Calculated properties

Task: estimate the harmonic transition-state theory on r2SCAN+rVV10//rev-vdW-DF2 result for the reaction Mo(CH2CHCH2)Cp(CO)2* → Mo(cyclo[CCHCHCHCH])(CH2CHCH2)(CO)2* + H* on Mo(110) precovered with 1.7 (Cp) per nm² (lateral cell area: 1.75 nm²) (remark: the same calculation in rev-vdW-DF2 missed its lab check on clean surfaces' barriers; may be too fast, as any rise to the separated fragments isn't counted).
Answer: log10 of the reactive uptake coefficient at 300 °C, excluding site blocking by the layer 0.0

Task: estimate the harmonic transition-state theory on RPBE//rev-vdW-DF2 result for the surface reaction NH3* → NH2* + H* over Ru(0001) in the presence of 1.9 adsorbed acac groups per nm² (1.59 nm² cell, acac: acetylacetonate) (remark: the barrier may be too high, as the path starts above the reactants' lowest state; any barrier to entering the layer is left out).
Answer: log10 of the reactive uptake coefficient at 300 °C, excluding site blocking by the layer -10.8

Task: estimate the harmonic transition-state theory on r2SCAN+rVV10//rev-vdW-DF2 result for the reaction Ni(acac)2* → Ni(CH3C(O)CC(CH3)O)(acac)* + H* on Al/Ni-terminated NiAl(110) precovered with 1.2 acac per nm² (1.64 nm² cell, acac: acetylacetonate) (remark: the same calculation in rev-vdW-DF2 missed its lab check on clean surfaces' barriers; any barrier to entering the layer is left out; may be too fast, as any rise to the separated fragments isn't counted).
Answer: log10 of the reactive uptake coefficient at 300 °C, excluding site blocking by the layer -3.3

Q: What does harmonic transition-state theory on rev-vdW-DF2 give for the reaction TiI4* → TiI3* + I* on Si-terminated C54-TiSi2(111) precovered with 10.3 Cl per nm² (1.36 nm² cell) (remark: this method missed its lab check on clean surfaces' barriers; the layer has a lower arrangement that the search missed; the surface itself rearranges; counts from the reactant's rearranged layer; the top may be too high, as its layer is in a higher form than the reactant's; may include a further rebuilding of the surface; may be too fast, as any rise to the separated fragments isn't counted)?
A: The log10 of the reactive uptake coefficient at 300 °C, excluding site blocking by the layer is -13.0.